| compound | space group | system | functional | remark | result |
|---|---|---|---|---|---|
| amorphous mixed oxide of indium, gallium and zinc in the atomic proportions 1:1:4 | - | In atom (bonded to 5 O; 3.17 Å from the defect) at interstitial H (charge -1; as a hydroxyl; nearest metals Zn at 2.4 Å, Zn at 2.5 Å, Ga at 2.5 Å, Ga at 2.8 Å and In at 3.2 Å) | HSE06 on r2SCAN geometries | such values missed their lab check, which had only other elements; a learned potential made the glass; it may ionize in a larger cell; metals trap two of the electrons, and in HSE06 such forms are almost never as stable as charge +1; includes a lasting rearrangement of the glass | quadrupole coupling C_Q of ¹¹⁵In 164 MHz |
| MnP-type TeZr | - | relaxed using the r2SCAN functional, b the shortest axis and a the longest | LAK | - | product ρλ of resistivity and mean free path (constant mean free path, along a) 40.8 ×10⁻¹⁶ Ω m²; product ρλ of resistivity and mean free path (constant mean free path, along b) 34.3 ×10⁻¹⁶ Ω m²; product ρλ of resistivity and mean free path (constant mean free path, along c) 60.7 ×10⁻¹⁶ Ω m²; product ρλ of resistivity and mean free path (constant mean free path, from the conductivity's mean over directions) 42.7 ×10⁻¹⁶ Ω m² |
| one Mn atom on an ideal, vacancy-free GaS ML membrane (freestanding) | - | - | RPBE on r2SCAN+rVV10 geometries | not checked against measurements; a trap on the path costs more to leave; assumes that the spin changes freely | barrier to pass through the sheet from where it lands 0.44 eV |
| gaseous SiH3F | - | p = 10 Pa, p(N2) = 100 Pa | unimolecular rate theory on r2SCAN-D4//PBE0-D3(BJ) | the same calculation in ωB97M-V missed its lab check on main-group rates | log10 of the total one-step unimolecular decomposition rate in s⁻¹ (100 °C) -23.4; log10 of the total one-step unimolecular decomposition rate in s⁻¹ (200 °C) -15.8; log10 of the total one-step unimolecular decomposition rate in s⁻¹ (300 °C) -10.9; log10 of the total one-step unimolecular decomposition rate in s⁻¹ (400 °C) -7.6; temperature at which the total one-step unimolecular decomposition rate reaches 0.01 s⁻¹ 680 °C |
| (101)-oriented α-cristobalite SiO2 with a single-silanol surface concentration of 4.9 × 10¹⁴ cm⁻² | - | Cl atom (in Cl3H2MoN; bonded to Mo; accepting 2 H bonds from O) of the adsorbed product of the step O-MoCl4* + NH3 → O-MoCl3(NH2)* + HCl (earlier: MoCl5 binds at O-H and loses Cl as HCl), surface concentration Γ = 0.61 nm⁻² | HSE06 ΔSCF on r2SCAN+rVV10 geometries | not checked against measurements; the product may have lower forms | core-level Cl 2p3/2 binding-energy shift (relative to Cl bonded to H in gaseous HCl) -2.79 eV |
| Re interstitial in a-TaN | - | relaxation started from the biggest holes in the network, averaged over sites | r2SCAN | not checked against measurements; a learned potential made the glass; the glass settled further at some sites | solution energy (against bulk Re) 1.37 eV |
| Hf-Sn compound HfSn | P213 | geometry optimized at the r²SCAN level | r2SCAN+SOC + Boltzmann transport with a constant mean free path | the same calculation in r2SCAN missed its lab check; the lattice has imaginary phonons at 295 K in one or more functionals | apparent carrier density from the size of the mean Hall coefficient at 295 K 3.31 ×10²² cm⁻³; Hall mobility at 295 K per nm of mean free path 1.15 cm²/(V s) |
| dissociation of adsorbed SiH4 to adsorbed SiH3 and H on Ru(0001) with 2.5 preadsorbed acetylacetonate ligands per nm² | - | 1.59 nm² cell, acac: acetylacetonate | harmonic transition-state theory on RPBE//rev-vdW-DF2 | may be too fast, as any rise to the separated fragments isn't counted | log10 of the backward rate constant in s⁻¹ (300 °C, per site at unit coverages) 10.2 |
| hydroxylated anatase TiO2 (001) facet with 4.7 singly coordinated OH groups per nm² | - | N atom (in C4H13N2OTi; bonded to 2 C and Ti; one of 2 alike) of the adsorbed product of the step O-Ti(NMe2)3* + H2O → O-Ti(NMe2)2(OH)* + HNMe2 (earlier: Ti(NMe2)4 binds at O-H and loses NMe2 as HNMe2), surface concentration Γ = 0.78 nm⁻² | HSE06 ΔSCF on r2SCAN+rVV10 geometries | not checked against measurements; the real surface's full reconstruction is left out; the product may have lower forms | core-level N 1s binding-energy shift (relative to N bonded to 2 C and Ti in gaseous Ti(NMe2)4) 0.02 eV |
| Mg+Ti co-substituted rocksalt AlN (cation-site fractions: 8.33% Mg, 8.33% Ti) | - | stress-free, Al40Mg4Ti4N48 SQS supercell, one configuration | PBEsol | the same calculation in HSE06 missed its lab check | computed band gap (counting any defect levels) 1.23 eV |
| gas-phase reaction IrH(CO)4 → Ir(CO)4 + H | - | - | PBE0-D3(BJ) | not checked against measurements | reaction enthalpy at 298 K 293.7 kJ/mol; reaction entropy at 298 K and 1 bar 113 J/(mol K) |
| gaseous [Au(Me-amd)]2 | - | Me-amd: N,N'-dimethylacetamidinato | ωB97M-V//PBE0-D3(BJ) | - | ground-state spin multiplicity 1 |
| o-Hf0.5Zr0.5O2 (Pca2₁, polar) | - | (001) film, ε_xx = ε_yy = -2%, single SQS cell (Hf16Zr16O64), lowest unconstrained switching pathway found, 32 f.u. switched | HSE06 on r2SCAN+rVV10 geometries | not checked against measurements; the path passes a structure below both polar states | switching barrier 33.0 meV per formula unit |
| a-HfO2 (6.7 OH/nm²) | - | reaction ZrCp(NMe2)3 → Zr(C5H5)(NMe2)2* + NMe2* (ZrCp(NMe2)3 = (cyclopentadienyl)tris(dimethylamido)zirconium), 10 Pa gas pressure, 1.19 nm² cell | transition-state theory on ωB97M-V//r2SCAN+rVV10 | r2SCAN+rVV10 missed its lab check on sticking probabilities; a lower path may exist; includes a rearrangement of the surface; one patch of a glass that a learned potential made; the saddle may be that of another motion; with estimated vibrations | log10 of the rate constant of the reaction from the adsorbed state in s⁻¹ (250 °C) -2.6 |
| gas-phase ion-pair formation e⁻ + Ru(allyl)Cl(CO)3 → Ru(allyl)(CO)3⁺ + Cl⁻ + e⁻ | - | - | r2SCAN-D4//ωB97X-D3(BJ) | not checked against measurements | thermochemical threshold energy at 0 K 6.77 eV |
| Re | P63/mmc | (0001) I2 intrinsic stacking fault, ε_xx = ε_yy = −2%, with x and y in the plane | r2SCAN | rough | expansion normal to the fault 0.01 Å |
| the reaction CH2CH* → CH2* + CH* on N/Ti-terminated TiN(100) | - | - | harmonic transition-state theory on r2SCAN+rVV10//rev-vdW-DF2 | the same calculation in rev-vdW-DF2 missed its lab check on barriers | log10 of the forward rate constant in s⁻¹ (200 °C) -11.1; log10 of the forward rate constant in s⁻¹ (300 °C) -7.1; log10 of the forward rate constant in s⁻¹ (400 °C) -4.2; log10 of the backward rate constant in s⁻¹ (300 °C, per site at unit coverages) 8.8 |
| bare (110) face of tungsten | - | reaction ZrCl4 → ZrCl3* + Cl* at a full inhibitor layer of (dimethylamino)trimethylsilane (bound by SiMe3(NMe2) → SiC5H14N* + ½ H2; 2.0 per nm²), slab cell with a surface area of 1.48 nm² | optB88-vdW//r2SCAN+rVV10 | not checked against measurements; a higher saddle may lie on the way; an unconfirmed saddle; the inhibitors move aside, over an unknown barrier | transition-state energy (relative to the separated reactants) -1.32 eV; activation barrier (from the adsorbed state) 0.22 eV |
| the reaction Me-amd* + HI* → HMe-amd* + I* on Cu(111) | - | HMe-amd: N,N'-dimethylacetamidine, Me-amd: N,N'-dimethylacetamidinate | RPBE//rev-vdW-DF2 | not checked against measurements | reaction energy (each species adsorbed separately) -1.69 eV |
| macedonite (O3PbTi) | - | Cu_{Pb}, atoms exchanged with reservoirs of the pure elements | HSE06 | not checked against measurements | formation energy with Fermi level in mid gap 1.19 eV; most stable charge with Fermi level in mid gap 0.00 e; formation energy with Fermi level at valence band top (charge +1) 0.89 eV; formation energy with Fermi level at valence band top (charge 0) 1.19 eV; formation energy with Fermi level at valence band top (charge -1) 3.50 eV |
| gas-phase reaction SiH3OCH(CH3)2 → SiH3OCHCH3 + CH3 | - | - | a collision-limit estimate on PBE0-D3(BJ) with Lindemann falloff | not checked against measurements | log10 of an upper bound on the rate constant in s⁻¹ (300 °C, in 100 Pa of N2) -12.6 |
| beta-N4Si3 | P63/m | H_{i}–P_{Si}, most stable geometry for each charge state | r2SCAN | the pair may not be bound; not checked against measurements | relaxation volume (charge +2, Fermi level at the valence band top) -0.5 Å³; relaxation volume (charge +2, Fermi level at the conduction band bottom) 4.1 Å³; slope of the formation energy with tensile biaxial strain in the (001) plane (charge +2, Fermi level at the valence band top) -25 meV/%; slope of the formation energy with tensile strain under uniaxial stress along [100] (charge +2, Fermi level at the valence band top, minimum over orientations) -18 meV/%; slope of the formation energy with tensile strain under uniaxial stress along [100] (charge +2, Fermi level at the valence band top, maximum over orientations) 0 meV/% |
| indium gallium zinc oxide (InGaZnO4) | P2/m | Va_{In}–N_{O}, Ga/Zn order: rows, defect charge: 0, spin S: 1, sites: In (6 × O, d_avg = 2.19 Å) and O (1 × Ga, 3 × In, d_avg = 2.15 Å), approx. point group: C1 | HSE06 | - | net spin on all the Ga atoms 0.00 electrons; net spin on all the In atoms 0.08 electrons; net spin on all the N atoms 0.86 electrons; net spin on all the O atoms 1.00 electrons; net spin on all the Zn atoms 0.05 electrons |
| the gas-phase reaction TiCp(NMe2)3 → TiCpH(NMe2)2 + MeN=CH2 | - | - | ωB97M(2)//PBE0-D3(BJ) | not checked against measurements | reaction enthalpy at 298 K 173.7 kJ/mol |
| amorphous mixed oxide of indium, gallium and zinc in the atomic proportions 4:2:3 | - | In atom (bonded to 6 O; 2.92 Å from the defect) at interstitial H (charge -1; as H on metal; nearest metals Zn at 1.6 Å, In at 2.1 Å, In at 2.9 Å, In at 3.0 Å and In at 3.1 Å) | LAK on r2SCAN geometries | such values missed their lab check, which had only other elements; a learned potential made the glass; usually not the lowest form at this charge | quadrupole coupling C_Q of ¹¹⁵In -123 MHz |
| polar Pca2₁ phase of Hf0.5Zr0.5O2 with 18.8 cat.% Ce | - | stress-free, one Hf13Zr13Ce6O64 SQS, monodomain, 1 = long axis, 3 = polarization direction with fluorite as the nonpolar reference | PBEsol | not checked against measurements | piezoelectric constant d33 -2.3 pm/V; piezoelectric constant d31 -0.8 pm/V; piezoelectric constant d32 -2.2 pm/V; piezoelectric constant d15 -1.1 pm/V; piezoelectric constant d24 9.9 pm/V; piezoelectric constant d33,f of a clamped film (along c) -3.42 pm/V |
| GaMe3 adsorbed on Si0.5Ge0.5(100)-(2×1), with one H on each dimer atom | - | intact molecule, surface coverage 0.82 nm^-2 | r2SCAN+rVV10 | one random arrangement of the alloy; at best metastable, as a reacted form is lower in r2SCAN+rVV10 | deformation energy of the surface 0.02 eV; deformation energy of the adsorbate 0.03 eV; interaction energy of the deformed adsorbate and surface -0.55 eV; nonlocal dispersion term of the adsorption energy -0.31 eV |
| elementary step SiHI* → SiI* + H* on Si-terminated MoSi2(10-11) (hexagonal phase) | - | - | rev-vdW-DF2 | this method missed its lab check; the surface itself rearranges; no saddle was found on the path | energy of the proposed path's top above the adsorbed reactant 0.12 eV |
| HfO2 (polar orthorhombic Pca2₁) doped with Mg on 3.12% of the cation sublattice and charge-balanced by vacancies on 1.56% of O sites | - | in-plane lattice fixed to the polar phase's (111) plane at +2% biaxial strain, most stable orientation of this phase, one Hf31MgO63 special quasirandom structure | r2SCAN+rVV10 | not checked against measurements | shortest edge of the pseudocubic cell 5.060 Å; middle edge of the pseudocubic cell 5.083 Å; longest edge of the pseudocubic cell 5.274 Å |
| Mo(110) with half a monolayer of O adsorbed at three-fold hollows in a (2×1) pattern | - | surface Mo atom (bonded to O and 10 Mo, and to O and C of the adsorbate; 1.2 Å below the adsorbate-free surface's top heavy atom; one of 2 alike) beside intact adsorbed tricarbonyl(1,3-cyclohexadiene)ruthenium, surface concentration Γ = 0.89 nm⁻² | RPBE ΔSCF on r2SCAN+rVV10 geometries | its lab check passed, but had no case like this; at best metastable, as a reacted form is lower | core-level Mo 3d5/2 binding energy (from the Fermi level, calibrated to one measured line) 228.14 eV; core-level Mo 3d5/2 binding-energy shift (relative to the substrate's own line) 0.25 eV |
| polar Pca2₁ phase of ZrO2 with 6.25 cat.% Ti | - | in-plane lattice fixed to the polar phase's (111) plane at -3% biaxial strain, most stable orientation of this phase, one Zr30Ti2O64 special quasirandom structure | HSE06 on r2SCAN+rVV10 geometries | not checked against measurements | energy relative to the polar Pca21 film -0.9 meV per formula unit |
| hafnium zirconium oxide (HfZrO4) | Pc | F_{O}, ordered alloy, lowest-energy configuration for each charge state | HSE06 | not checked against measurements | lowest principal value of the elastic dipole (positive if it expands the crystal) (charge -1, Fermi level at the valence band top) 0.8 eV; middle principal value of the elastic dipole (positive if it expands the crystal) (charge -1, Fermi level at the valence band top) 6.0 eV; highest principal value of the elastic dipole (positive if it expands the crystal) (charge -1, Fermi level at the valence band top) 12.6 eV |